VASP (HSE06 single points, Freysoldt) run on fourfold F beside Sr in HfO2 at Δμ(O) = −1 eV finished: optical depth of the first electron = 0.000 eV